First-principles data

When P63/mmc Co(0001) on Fm-3m LaP(100) is calculated with r2SCAN+rVV10, the shortest distance across the interface is 2.30 angstrom and the interface dipole barrier is 1.46 eV. We ran r2SCAN+rVV10 on hexagonal WC(10-10) on top of trigonal La2O3(0001) and found that its shortest distance across the interface is 1.39 angstrom and its interface dipole barrier is 1.26 eV. We ran r2SCAN+rVV10 on cubic LaNi2(110) on top of rhombohedral InSe(0001), lattice match 2 and found that its shortest distance across the interface is 2.29 angstrom and its interface dipole barrier is -2.13 eV. We ran r2SCAN+rVV10 on orthorhombic CoB(110) on top of orthorhombic SrZrO3(010) and found that its shortest distance across the interface is 1.42 angstrom and its interface dipole barrier is 2.06 eV. We ran r2SCAN+rVV10 on cubic TiN(100) on top of rhombohedral NaScO2(10-14) and found that its shortest distance across the interface is 2.32 angstrom and its interface dipole barrier is 0.865 eV. We ran r2SCAN+rVV10 on TaN(10-10) [P-6m2] on top of spinel Co3O4(100) and found that its shortest distance across the interface is 1.84 angstrom and its interface dipole barrier is 0.329 eV. When hexagonal Hf(0001) on top of trigonal CaMg2Bi2(0001) is calculated with r2SCAN+rVV10, the shortest distance across the interface is 2.89 angstrom and the interface dipole barrier is 1.49 eV. When rhombohedral PdCoO2(0001) on top of post-perovskite CaPtO3(110) is calculated with r2SCAN+rVV10, the shortest distance across the interface is 1.91 angstrom and the interface dipole barrier is -0.840 eV. We ran r2SCAN+rVV10 on Fm-3m NbN(100) on Fm-3m SrPo(100) and found that its shortest distance across the interface is 2.70 angstrom and its interface dipole barrier is 0.394 eV. We ran r2SCAN+rVV10 on cubic MgPd(100) on top of α-Zn2SiO4(11-20) and found that its shortest distance across the interface is 1.91 angstrom and its interface dipole barrier is -2.30 eV. We ran r2SCAN+rVV10 on Fm-3m Al(110) on F-43m CdTe(110) and found that its shortest distance across the interface is 2.70 angstrom and its interface dipole barrier is -0.137 eV. We ran r2SCAN+rVV10 on tetragonal TaO2(100) on top of α-BiNbO4(010) and found that its shortest distance across the interface is 1.84 angstrom and its interface dipole barrier is 2.71 eV. We ran r2SCAN+rVV10 on P213 CoSi(100) on I23 Bi12SiO20(100) and found that its shortest distance across the interface is 1.67 angstrom and its interface dipole barrier is 0.495 eV. We ran r2SCAN+rVV10 on orthorhombic Nb3B4(001) on top of orthorhombic FeP2(010) and found that its shortest distance across the interface is 2.44 angstrom and its interface dipole barrier is -1.30 eV. When rhombohedral RbPrSe2(10-14) on top of cuprite Cu2O(110) is calculated with r2SCAN+rVV10, the shortest distance across the interface is 2.21 angstrom and the interface dipole barrier is -0.473 eV. We ran r2SCAN+rVV10 on I4/mmm NbPd3(001) on P63/mmc Al5C3N(0001) and found that its shortest distance across the interface is 2.24 angstrom and its interface dipole barrier is 1.62 eV. When cubic ThN(100) on top of cubic SrTiO3(100) is calculated with r2SCAN+rVV10, the shortest distance across the interface is 2.49 angstrom and the interface dipole barrier is -1.25 eV. When cubic Mg3NF3(100) on top of cubic Ge(100) is calculated with r2SCAN+rVV10, the shortest distance across the interface is 2.26 angstrom and the interface dipole barrier is -2.65 eV. When hexagonal Al5C3N(0001) on top of cubic C(111) is calculated with r2SCAN+rVV10, the shortest distance across the interface is 1.88 angstrom. When fcc Cu(100) on top of tetragonal MnF2(100) is calculated with r2SCAN+rVV10, the shortest distance across the interface is 2.07 angstrom and the interface dipole barrier is -0.860 eV. When cubic CsF(100) on top of tetragonal PbTiO3(210) is calculated with r2SCAN+rVV10, the shortest distance across the interface is 1.92 angstrom and the interface dipole barrier is -1.26 eV. We ran r2SCAN+rVV10 on hexagonal V2AlC(0001) on top of cubic KBr(100) and found that its shortest distance across the interface is 2.64 angstrom and its interface dipole barrier is 3.40 eV. When orthorhombic HfSi2(010) on top of orthorhombic PbZrO3(001) is calculated with r2SCAN+rVV10, the shortest distance across the interface is 2.14 angstrom and the interface dipole barrier is 1.52 eV. We ran r2SCAN+rVV10 on A15 Nb3Te(111) on top of rhombohedral MgPSe3(0001) and found that its shortest distance across the interface is 2.53 angstrom and its interface dipole barrier is -1.17 eV.